Computed values

With DFT (PBEsol), we obtain for GaAlPSb [Pmm2, #25] (remark: without LO-TO splitting) a top optical phonon of 396 cm⁻¹.
Calculations on WSi3C4 [Amm2, #38] (biaxially strained by -1.5% in the (001) plane) with GFN1-xTB (tight binding) (remark: without LO-TO splitting) yield a top optical phonon of 766 cm⁻¹.
With DFT (PBEsol), we obtain for zinc-blende cadmium selenide [F-43m, #216] (+3% uniaxial deformation along [110], cell otherwise fixed) (remark: without LO-TO splitting) a top optical phonon of 160 cm⁻¹. In the lab, unstrained CdSe (zincblende, F-43m) shows a zone-centre TO phonon of 169 cm⁻¹ (300 K).
With DFT (r2SCAN), we obtain for Ag2GeS3 [Cc] (-0.5% biaxial strain in the (010) plane) (remark: without LO-TO splitting) a top optical phonon of 416 cm⁻¹.
Calculations on ZrPt2S3Se3 [Cm] with r2SCAN+D3(BJ) (remark: without LO-TO splitting) yield a top optical phonon of 355 cm⁻¹.
Calculations on In2AlAsSb2 [I-4m2, #119] with DFT (r2SCAN) (remark: without LO-TO splitting) yield a top optical phonon of 321 cm⁻¹.
With hybrid DFT (HSE06), we obtain for the cesium mercury zirconium sulfide Cs2Hg3Zr2S8 [P-1, #2] (remark: without LO-TO splitting) a top optical phonon of 388 cm⁻¹.
Calculations on Sn2STe [R-3m] (on the lattice of Pb2STe) with PET-OMAD-S (machine-learned potential) (remark: without LO-TO splitting) yield a top optical phonon of 191 cm⁻¹.
Calculations on Rh3Cu intermetallic [P4/mmm, #123] with MACE-MPA-0 (machine-learned potential) (remark: without LO-TO splitting) yield a top optical phonon of 214 cm⁻¹.
Calculations on MoGa intermetallic [Cmcm, #63] with hybrid DFT (HSE06) (remark: without LO-TO splitting) yield a top optical phonon of 274 cm⁻¹.
Calculations on TiAuNiAl intermetallic [F-43m, #216] with DFT (PBEsol) (remark: without LO-TO splitting) yield a top optical phonon of 273 cm⁻¹.
Calculations on Ba4HfGe3O12 [P4/mmm, #123] with DFT (PBEsol) (remark: without LO-TO splitting) yield a top optical phonon of 766 cm⁻¹.
Calculations on Mo3Mn [Cmmm] with HSE03 (remark: doubtful; without LO-TO splitting) yield a top optical phonon of 262 cm⁻¹.
Calculations on NbRuCo2 intermetallic [P4/mmm, #123] with hybrid DFT (HSE06) (remark: without LO-TO splitting) yield a top optical phonon of 254 cm⁻¹.
Calculations on the ruthenium silicide RuSi2 [I4/mcm, #140] with DFT (r2SCAN) (remark: without LO-TO splitting) yield a top optical phonon of 423 cm⁻¹.
With DFT (r2SCAN), we obtain for Ni4SnSiO8 [F-43m, #216] (under an applied pressure of 4 GPa) (remark: without LO-TO splitting) a top optical phonon of 787 cm⁻¹.
Calculations on Ga3AlAs2Sb2 [Pmm2, #25] with MACE-MPA-0+D3(BJ) (machine-learned potential) (remark: without LO-TO splitting) yield a top optical phonon of 328 cm⁻¹.
Calculations on the molybdenum tungsten selenide Mo2WSe6 [Cm, #8] (under an applied pressure of 1.5 GPa) with r2SCAN+D3(BJ) (remark: without LO-TO splitting) yield a top optical phonon of 349 cm⁻¹.
With r2SCAN+D3(BJ), we obtain for Ti2TaS5Se [P3m1, #156] (remark: without LO-TO splitting) a top optical phonon of 405 cm⁻¹.
Calculations on the silver scandium tin oxide AgScSnO4 [I-4, #82] with DFT (r2SCAN) (remark: without LO-TO splitting) yield a top optical phonon of 754 cm⁻¹.
With DFT (r2SCAN), we obtain for the sodium mercury gallium sulfide NaHg2GaS4 [I-42m, #121] (fixed AgHg2GaS4 cell) (remark: without LO-TO splitting) a top optical phonon of 353 cm⁻¹.
Calculations on the strontium actinium gallium oxide SrAcGaO4 [I4mm, #107] (fixed SrAcAlO4 cell) with DFT (PBEsol) (remark: without LO-TO splitting) yield a top optical phonon of 683 cm⁻¹.
With DFT (PBEsol), we obtain for Mg2Cd2SSe3 [P3m1, #156] ((11-20) biaxial strain, ε_∥ = +2%, ε_⊥ = 0) (remark: without LO-TO splitting) a top optical phonon of 331 cm⁻¹.
Calculations on Ga2AlP2As [P-3m1, #164] with GFN1-xTB (tight binding) (remark: without LO-TO splitting) yield a top optical phonon of 234 cm⁻¹.